Calculated properties

[PET-OMAD-S (machine-learned potential)] Pt3Cu2Al10 (C2/m), neutral Al interstitial, 45-atom cell, from the pure elements: E_f = 0.04 eV